Simulation summary

ωB97M-V/SMD//B3LYP-D4 predicts that H3O⁺-mediated hydrolytic rupture of the Zr–N bond of the oxidized zirconium nitride surface model Zr(OH)3-NH2 in aqueous acid (3 more waters included explicitly, 1 mol dm⁻³ etchant, proceeds by hydrolysis) (remark: this method missed its lab check; includes the metal's uptake of water; the metal may hold too few waters) has an electronic energy of the reactant complex relative to the isolated reactants of -188.8 kJ mol⁻¹, a ΔE_elec(TS, Zr–N cleavage) vs. separated reactants of -134.5 kJ mol⁻¹ and an electronic energy of the exit-channel complex relative to the separated-reactant asymptote of -176.4 kJ mol⁻¹. ωB97M-V/SMD//B3LYP-D4 predicts that HF2⁻ attack on a Zr(OH)2F-OZr(OH)3 cluster representing ZrO2 with Zr–O bond rupture in aqueous medium (3 additional explicit waters, etchant concentration 1 mol/L, via initial coordination of the entering group to the metal) (remark: this method missed its lab check; includes the metal's uptake of water; the metal may hold too few waters; forms with a further bridge, which can be much lower, were left out) has an electronic energy of the reactant complex relative to the isolated reactants of -150.5 kJ mol⁻¹, an electronic energy of TS1 (Zr–F bond formation) relative to the isolated reactants of -137.1 kJ mol⁻¹, a ΔEel(INT1, bond intact, new non-aqua ligand on the metal) vs. separated reactants of -218.1 kJ mol⁻¹, an electronic energy of TS2 (Zr–F bond formation) relative to separated reactants of -176.8 kJ mol⁻¹, an Eel(INT2) − Eel(separated reactants) with the bond intact and a new non-H2O ligand on the metal of -245.0 kJ mol⁻¹ and a relative electronic energy of TS3 (Zr-O scission, separated reactants set to zero) of -188.0 kJ mol⁻¹. ωB97M-V/SMD//B3LYP-D4 gives the Si–O bond-breaking reaction of water with SiF3-OSiH3 (a cluster mimicking SiO2) promoted by H2PO4⁻(aq) (3 extra explicit H2O, [etchant] = 1 M, associative pathway) (remark: this method missed its lab check) an electronic energy of the reactant complex relative to the isolated reactants of -26.6 kJ mol⁻¹, an electronic energy of TS1 (Si–O bond formation) relative to the isolated reactants of -24.1 kJ mol⁻¹, an electronic energy of the first intermediate (adduct) relative to the separated reactants of -48.5 kJ mol⁻¹, an Eel(TS2, 2 H transfers) − Eel(separated reactants) of -46.0 kJ mol⁻¹, an Eel(INT2, adduct) − Eel(separated reactants) of -75.6 kJ mol⁻¹ and a ΔE(TS3, H transfer) relative to isolated reactants of -34.7 kJ mol⁻¹. ωB97M-V/SMD//B3LYP-D4 gives HF-mediated Ga–P bond scission in the GaP model cluster Ga(OH)2(H2O)-PH2 in water (3 additional explicit waters, etchant concentration 1 mol/L, via initial coordination of the entering group to the metal) (remark: this method missed its lab check; includes the metal's uptake of water; the metal may hold too few waters) an electronic energy of the reactant complex relative to the isolated reactants of -66.5 kJ mol⁻¹, an electronic energy of the first transition state relative to the separated reactants (Ga-F forms, Ga-O breaks and 3 H transfers) of -37.1 kJ/mol, a ΔEel(INT1, bond intact, new non-aqua ligand on the metal) vs. separated reactants of -92.4 kJ mol⁻¹, a second-step (H transfer) transition-state electronic energy relative to the reactants at infinite separation of -13.2 kJ mol⁻¹, an Eel(INT2) − Eel(separated reactants) with the bond intact and a new non-H2O ligand on the metal of -70.2 kJ mol⁻¹ and a relative electronic energy of TS3 (Ga-P scission, separated reactants set to zero) of -71.9 kJ mol⁻¹. ωB97M-V/SMD//B3LYP-D4 predicts that the aqueous cleavage of the Si-O bond of Si((CH2)3NH2)(OH)2-OSiH3 (a cluster model of a low-k film or a silane's monolayer) by water (associative reaction in pure water with 3 more waters included explicitly) (remark: this method missed its lab check) has an electronic energy of the reactant complex relative to the isolated reactants of -43.9 kJ mol⁻¹, an electronic energy of TS1 (Si–O bond formation) relative to the isolated reactants of 2.9 kJ mol⁻¹, an electronic energy of the first intermediate (adduct) relative to the separated reactants of 1.0 kJ mol⁻¹, a second-step (H transfer) transition-state electronic energy relative to the reactants at infinite separation of 2.6 kJ mol⁻¹, an Eel(INT2, adduct) − Eel(separated reactants) of -14.6 kJ mol⁻¹ and a relative electronic energy of TS3 (Si-O scission, separated reactants set to zero) of -2.9 kJ mol⁻¹. ωB97M-V/SMD//B3LYP-D4 gives the aqueous cleavage of the Si-N bond of SiF3-N(SiH3)2 (a cluster model of silicon nitride) by acid hydrolysis with H3O⁺ (3 further explicit waters, etchant at 1 mol/L, associative path) (remark: this method missed its lab check) an electronic energy of the reactant complex relative to the isolated reactants of -26.9 kJ mol⁻¹, an electronic energy of TS1 (Si–O bond formation) relative to the isolated reactants of -10.1 kJ mol⁻¹, an electronic energy of the first intermediate (adduct) relative to the separated reactants of -24.2 kJ mol⁻¹, an Eel(TS2, 2 H transfers) − Eel(separated reactants) of -9.5 kJ mol⁻¹, an Eel(INT2, adduct) − Eel(separated reactants) of -20.4 kJ mol⁻¹ and a ΔE(TS3, H transfer) relative to isolated reactants of -2.2 kJ mol⁻¹. ωB97M-V/SMD//B3LYP-D4 gives neutral Ge–Si bond hydrolysis in GeH(SiH3)2–SiH3 (SiGe cluster model) in water (in neat water with 3 additional explicit waters, direct route without adduct formation) (remark: this method missed its lab check) an electronic energy of the reactant complex relative to the isolated reactants of -20.0 kJ mol⁻¹, an electronic energy of the transition state relative to the separated reactants (Ge-O forms, Ge-Si breaks and 4 H transfers) of 165.8 kJ/mol and an electronic energy of the exit-channel complex relative to the separated-reactant asymptote of -3.4 kJ mol⁻¹. ωB97M-V/SMD//B3LYP-D4 predicts that the aqueous hydrolysis of the silicon model compound SiH(SiH3)(OH)-SiH3 at the Si-Si bond (associative reaction in pure water with 3 more waters included explicitly) (remark: this method missed its lab check) has an electronic energy of the reactant complex relative to the isolated reactants of -33.3 kJ mol⁻¹, an Eel(TS1) − Eel(separated reactants) for Si–O bond formation with 2 H transfers of 45.6 kJ mol⁻¹, an electronic energy of the first intermediate (adduct) relative to the separated reactants of 38.3 kJ mol⁻¹, an electronic energy at the second saddle point (breaking Si···Si bond) with the separated reactants taken as zero of 53.7 kJ mol⁻¹, a ΔEel(separated reactants → IM2, bond broken and new group on the central atom) of 43.0 kJ mol⁻¹ and a ΔE(TS3, H transfer) relative to isolated reactants of 54.1 kJ mol⁻¹.